DFT results

Q: What does OFR2 give for CoCu in Amm2?
A: The net magnetic moment μ is 0.82 μ_B/atom.

Q: What does rVV10 give for TiTeH2 in R-3m (on the lattice of HfTeH2)?
A: The average DOS within approximately ±0.2 eV of the Fermi level is 0.192 states/eV per atom.

Task: estimate the DFT-HSE06 result for BiInNi in No. 186.
Answer: mean atomic volume 22.0 A^3/atom

Task: estimate the SCAN result for YInSc₂N₄ in No. 10 (remark: doubtful: it includes the strain energy of another functional's geometry).
Answer: formation energy -1.55 eV atom⁻¹

Task: estimate the DFT-PBEsol result for SrLi2GeS2Se2 in C2 (+2% biaxial strain in the (001) plane).
Answer: mean atomic volume 22.5 A^3/atom

Task: estimate the DFT-PBEsol result for HgZnPd₂Pt₈ in No. 139.
Answer: mean atomic volume 15.1 A^3/atom

Q: What does DFT-PBEsol give for RuRb₄O₄ in No. 12 ([100]–[010] shear strain: +2.25%) (remark: without LO-TO splitting)?
A: The top zone-centre optical mode is 687 cm⁻¹.

Q: What does SevenNet-0 (machine-learned potential) give for Ru₆Hf₂B in No. 225?
A: The formation energy is -0.46 eV atom⁻¹.

Q: What does DFT-PBEsol give for Y3CuIn2Al3 in P-62m?
A: The C33 is 127.0 GPa, the C44 is 74.80 GPa, the polycrystalline Poisson's ratio ν (Hill average) is 0.255, the longitudinal sound velocity vl (polycrystalline) is 5.021 km s⁻¹, the S-wave velocity of the polycrystalline material is 2.879 km s⁻¹ and the ΘD (elastic) is 344.1 K.

Task: estimate the DFT-PBEsol result for Ti2Pt2S6TeSe in Cm (on the lattice of Sn2Pt2S6TeSe) (remark: doubtful: the gap is so narrow that the bands may be crossed or inverted).
Answer: computed VBM–CBM gap 0.12 eV

Task: estimate the DFT-PBEsol result for Mg3ZnS4 in P-43m.
Answer: mean atomic volume 21.7 A^3/atom

Q: What does DFT-PBEsol give for Ga₂SeS₃ in No. 1?
A: The mean atomic volume is 21.6 A^3/atom.

Task: estimate the DFT-PBEsol result for GaZr₂ in No. 194 (remark: without LO-TO splitting).
Answer: top zone-centre optical mode 221 cm⁻¹

Q: What does MACE-MPA-0 (machine-learned potential) give for Sr₂Ge₃Al in No. 187?
A: The mean atomic volume is 26.2 A^3/atom.

Q: What does DFT-r2SCAN give for ilmenite-type zinc metasilicate?
A: The computed minimum direct band gap is 4.941 eV.

Q: What does DFT (LDA) give for ScZrSiGeAs2 in Pmm2 (remark: doubtful: it includes the strain energy of another functional's geometry)?
A: The formation energy referenced to the P4mm phases of ScZrGe₂As₂ and ScZrSi₂As₂ is 4.527 meV atom⁻¹.

Task: estimate the vdW-DF3-opt1 result for Au₂YSi₂ in No. 139.
Answer: average DOS within approximately ±0.2 eV of the Fermi level 0.241 states/eV per atom

Q: What does DFT-r2SCAN give for MoCaBa₂O₆ in No. 12?
A: The computed minimum direct band gap is 2.587 eV.

Task: estimate the MACE-MPA-0 (machine-learned potential) result for Sr2Ru4Ge2AsP in Amm2 (+2% biaxial strain in the (100) plane) (remark: without LO-TO splitting).
Answer: top zone-centre optical mode 338 cm⁻¹

Q: What does MACE-MPA-0 (machine-learned potential) give for AuMoZr₂ in No. 123 (remark: without LO-TO splitting)?
A: The top zone-centre optical mode is 172 cm⁻¹.

Task: estimate the DFT-PBEsol result for PdZr₂Si₂ in No. 12.
Answer: mean atomic volume 16.6 A^3/atom

Q: What does DFT-HSE06 give for InAl3AsSb3 in Cm (at 3 GPa)?
A: The mean atomic volume is 27.5 A^3/atom.

Task: estimate the DFT-r2SCAN result for SnMgPb₂S₄ in No. 10 (at the lattice parameters of Pb₂MgSnSe₄).
Answer: computed VBM–CBM gap 0.46 eV

Q: What does rMS-RPBEl give for K₂GeH₆ in No. 164?
A: The harmonic average of the effective mass of holes over crystal directions is 1.070 m₀.

Q: What does GW (G₀W₀@PBE) give for Na2MgHgF6 in R3 (+1% uniaxial strain along [1-100], other dimensions held)?
A: The computed VBM–CBM gap is 6.02 eV.

Task: estimate the G0W0+BSE result for rocksalt magnesium selenide in No. 225.
Answer: real part of the complex refractive index at 589 nm with excitonic effects 2.689
Measurements on it find a refractive index of 2.48 (halite type, at 589 nm).

Task: estimate the DFT-PBEsol result for ScRhAu2 in I4/mmm (remark: without LO-TO splitting).
Answer: top zone-centre optical mode 236 cm⁻¹

Q: What does SOGGA give for L12-ordered CoNi₃ (+0.8% biaxial strain parallel to (001)) (remark: without LO-TO splitting)?
A: The top zone-centre optical mode is 296 cm⁻¹.

Q: What does DFT-HSE06 give for Al₄NbTi₃ in No. 5 (remark: doubtful: the average over energy may be far from the value at the Fermi level itself, and can even change the other way)?
A: The average DOS within approximately ±0.2 eV of the Fermi level is 0.527 states/eV per atom.

Q: What does SG4 give for SnCd₂SiAs₄ in No. 121?
A: The mean atomic volume is 25.7 A^3/atom.

Q: What does DFT-PBEsol give for Mg2Zn5Te7 in R3m?
A: The C13 is 27.02 GPa, the C33 is 86.97 GPa, the C44 is 13.84 GPa, the polycrystalline Poisson's ratio ν (Hill average) is 0.321, the longitudinal sound velocity vl (polycrystalline) is 3.686 km s⁻¹ and the S-wave velocity of the polycrystalline material is 1.893 km s⁻¹.

Task: estimate the DFT-PBEsol result for Zn₄MgSe₂Te₃ in No. 160.
Answer: bulk modulus B 52 GPa